Simulation summary

formula, space group, system, functional, electron work function [eV]
Ta2BSe2, R-3m, (0001) surface, r2SCAN+rVV10, 5.80
Nb₃V₂Ge₃C (10-10) surface, #193, -, r2SCAN+rVV10, 4.86
RuPtAs, Fm-3m, (100) surface, r2SCAN+rVV10, 4.92
Sc₇Ta₈N₁₆ (0001) surface, #166, -, DFT-r2SCAN, 6.22
BaMg₄Si₂ (211) surface, #136, -, DFT-r2SCAN, 3.35
Ti₆SiN₄ (130) surface, #63, -, DFT-r2SCAN, 3.51
Ni5Pt3, P4/mmm, (112) surface, DFT-r2SCAN, 4.96
Cu₂NiSi (102) surface, #129, NM calculation, DFT-r2SCAN, 4.53
TaCo₄Ga₃ (212) surface, #59, -, DFT-r2SCAN, 4.63
SrCa₂Cu₂ZnSi₃ (112) surface, #63, -, DFT (LDA), 3.41
MgZrAs₂ (10-10) surface, #186, -, DFT-r2SCAN, 4.72
MgHf6N3S6, P-31m, (2-1-12) surface, DFT-r2SCAN, 3.81